Calculated properties

At the PET-OMat-S (machine-learned potential) level, MgTiN2 in R-3m shows an E_form of -1.38 eV per atom. According to MACE-MPA-0+D3(BJ) (machine-learned potential), YScCu2O4 in P-3m1 has an E_form of -2.47 eV per atom. At the PBEsol level, Fe6Co2PdPtNi2 in Cm shows an E_form of -0.03 eV per atom. According to PET-OMAD-S (machine-learned potential), Au2Ag7Ga2 in C2/m has an E_form of -0.03 eV per atom. According to PBEsol, In9GaPb2 in Pmmm has an E_form of 0.01 eV per atom. According to LDA, wurtzite CdO (remark: doubtful: it includes the strain energy of another functional's geometry) has an E_form of -1.17 eV per atom. Measurements on CdO (monteponite, Fm-3m) find a formation enthalpy of -258.35 kJ/mol. At the LDA level, Rb2ZrBr6 in Fm-3m (remark: doubtful: it includes the strain energy of another functional's geometry) shows an E_form of -1.90 eV per atom. At the LDA level, Ba2P in Fd-3m (remark: doubtful: it includes the strain energy of another functional's geometry) shows an E_form of -0.79 eV per atom. According to r2SCAN, RhCoCu2Al6 in P3m1 has an E_form of -0.47 eV per atom. At the r2SCAN level, Zn5SeTe4 in Cm shows an E_form of -0.61 eV per atom. According to PET-MAD-S 1.6 (machine-learned potential), Ti2TaZn6 in P6/mmm has an E_form of -0.18 eV per atom. According to HSE06, La4In3GaO12 in P-1 has an E_form of -2.69 eV per atom. According to PBEsol, Lu3ScHfN4 in Cm has an E_form of -1.75 eV per atom. At the PBEsol level, RbK4CuSb2 in R-3m shows an E_form of -0.35 eV per atom. At the PET-OMAD-S (machine-learned potential) level, La3Pd2Si2N3 in I4/mmm shows an E_form of -1.18 eV per atom. According to SevenNet-0 (machine-learned potential), PtTa2Te2Se4 in C2/m (remark: doubtful: it includes the strain energy of another functional's geometry) has an E_form of -0.59 eV per atom. According to r2SCAN+D3(BJ), HfZrSe3Te in C2/m has an E_form of -1.42 eV per atom. At the PBEsol level, Na3NbSe4 in I-43m shows an E_form of -0.92 eV per atom. At the PBEsol level, Sc2Ag2Al in Cmmm shows an E_form of -0.33 eV per atom. According to PBEsol, Ag3Cd2BiO6 in C2/m has an E_form of -0.69 eV per atom. At the SCAN+rVV10 level, YScPt in P-62m (remark: doubtful: it includes the strain energy of another functional's geometry) shows an E_form of -1.19 eV per atom. At the r2SCAN+SOC level, Y6GaSn2 in P-62m (remark: doubtful: it includes the strain energy of another functional's geometry) shows an E_form of -0.65 eV per atom. According to PET-MAD-S 1.6 (machine-learned potential), Lu8C3N in R-3m has an E_form of -0.68 eV per atom. According to N12, Ca8Zn6CdIn in Cmmm (remark: doubtful: it includes the strain energy of another functional's geometry) has an E_form of -0.17 eV per atom. According to LDA, LaYGe3 in Cmcm (remark: doubtful: it includes the strain energy of another functional's geometry) has an E_form of -0.77 eV per atom. According to LDA, Ag4Hg2Sn2SeS7 in P1 (remark: doubtful: it includes the strain energy of another functional's geometry) has an E_form of -0.32 eV per atom. According to PET-MAD-S 1.6+D3(BJ) (machine-learned potential), a free-standing 2D crystal of Hf2SnS4Se2 in Cm (1-layer slab) has an E_form of -1.27 eV per atom. According to PBEsol, La3RuSn in P21/m has an E_form of -0.48 eV per atom. At the PET-OMat-S (machine-learned potential) level, AgHg2AlS4 in I-42m shows an E_form of -0.44 eV per atom. At the optPBE-vdW level, Mg7ZnSeTe7 in Pmm2 shows an E_form of -0.92 eV per atom. According to PET-OMAD-S (machine-learned potential), Au3InAl in P21/m has an E_form of -0.25 eV per atom. According to rVV10, Bi3SbGa2Te9 in Cm has an E_form of -0.16 eV per atom.